AlN, diffusion of the Zn_Al-V_Al complex, path: the lowest for long-range travel within one plane, charge -4
functional: HSE06
remark: the pair may not be bound; not checked against measurements
migration barrier Em: 2.39 eV